crystal & system & theory & remark & result \\
\hline
reaction step from RhF$_6$* and AlH$_3$* to RhF$_5$* and AlH$_3$F* on the Rh(111) facet & - & r2SCAN+rVV10//rev-vdW-DF2 & this method puts whole depositions too far uphill; the energy of spin polarization is rev-vdW-DF2's; the slab's lower magnetic state isn't used & reaction energy with each species adsorbed separately -3.89 eV \\
clean Mo(110) surface & reaction HBpin → C6H12BO2* + H* (by C-H scission; HBpin = pinacolborane), in-plane cell area 1.12 nm² & rev-vdW-DF2//r2SCAN+rVV10 & not checked against measurements & energy change from isolated reactants to adsorbed products, surface annealed -2.27 eV \\
Mo(cht)(CO)$_2$* on a-Si$_3$N$_4$ (4.3 NH$_2$ and 4.3 NH per nm²), formed via Mo(cht)(CO)$_3$ → Mo(cht)(CO)$_2$* + CO & reaction Mo(cht)(CO)2* + H2 → MoH(CO)2(cht·H)*, in-plane cell area 1.16 nm² & HSE06-D3(BJ)//r2SCAN+rVV10 & not checked against measurements; its edge-sharing tetrahedra may be unusually reactive; one patch of a glass that a learned potential made; the slab has a lower form & energy change of reaction from isolated reactants to adsorbed products 0.19 eV \\
clean Ru(0001) surface & reaction [C4H9S]* + HfCp(OMe)3 → OMe* + [C4H9S]Hf(C5H5)(OMe)2 (HfCp(OMe)3 = (cyclopentadienyl)trimethoxohafnium) at a full inhibitor layer of butanethiol (bound by BuSH → C4H9S* + ½ H2; 5.7 per nm²), less one molecule per cell,, in-plane cell area 1.57 nm² & rev-vdW-DF2//r2SCAN+rVV10 & not checked against measurements; the separated products may be too high & reaction energy including product desorption, relative to the separated reactants 2.10 eV \\
CH$_2$NCH* → CHNCH* + H* on Ir(111) & - & RPBE//rev-vdW-DF2 & not checked against measurements & reaction energy with each species adsorbed separately 0.34 eV \\
methylated amorphous SiO$_2$ with 2.8 Si-CH$_3$/nm² and 1.4 OH/nm² (model of SiOCH) & reaction O-H* + SiMe(NMe2)3 → O-SiMe(NMe2)2* + HNMe2 (SiMe(NMe2)3 = tris(dimethylamino)(methyl)silane), in-plane cell area 1.45 nm² & rev-vdW-DF2//r2SCAN+rVV10 & not checked against measurements; one patch of a glass that a learned potential made; the slab may have a lower form & energy change of reaction from isolated reactants to adsorbed products -1.40 eV; reaction energy including product desorption, relative to the separated reactants -1.06 eV; energy cost of desorbing the volatile by-product 0.34 eV \\
surface reaction CH$_3$CH(CH$_3$)OH(ads) → CH$_3$CH(CH$_3$)O(ads) + H(ads) on C49-TiSi$_2$(021) with Si termination (lattice parameters a < c < b) & - & r2SCAN+rVV10//rev-vdW-DF2 & not checked against measurements & reaction energy with each species adsorbed separately -1.61 eV \\
a-HfO$_2$ slab with 6.7 surface OH per nm² & reaction O-H* + Hf(MeCp)2Me(OMe) → O-Hf(MeCp)2Me* + MeOH (Hf(MeCp)2Me(OMe) = methoxo(methyl)bis(methylcyclopentadienyl)hafnium) at a full inhibitor layer of butanethiol (bound by BuSH + OH* → C4H9S* + H2O; 3.3 per nm²), in-plane cell area 1.19 nm² & ωB97M-V//r2SCAN+rVV10 & not checked against measurements; a surface atom is drawn up, over an unknown barrier; one patch of a glass that a learned potential made; other bonds change too; the separated products may be too high & reaction energy including product desorption, relative to the separated reactants 0.36 eV \\
2×1-reconstructed Si(001) with unrebonded SB steps, otherwise H-terminated & reaction SiH2Cl* + H* → SiH2* + HCl(g) (elimination from an adsorbed fragment; the group's Cl leaves with the other site's H) at two neighbouring atoms of a step's edge (Si-SiH2Cl and Si-H), in-plane supercell area 4.73 nm² & RPBE//r2SCAN+rVV10 & not checked against measurements; the path's product lies well above the lowest & overall reaction energy, products separated 2.68 eV; surface reaction energy excluding product desorption 2.51 eV; energy needed to release the adsorbed product into the gas phase 0.16 eV \\
CH$_2$C(O)CHCO* + O* → CHC(O)CHCO* + OH* step on the (0001) surface of Co & - & rev-vdW-DF2 & not checked against measurements & reaction energy with each species adsorbed separately 0.62 eV \\
step WH* + H* ⟶ H$_2$* + W* on the W(110) slab & - & RPBE//rev-vdW-DF2 & this method puts whole depositions too far uphill & reaction energy with each species adsorbed separately 0.74 eV \\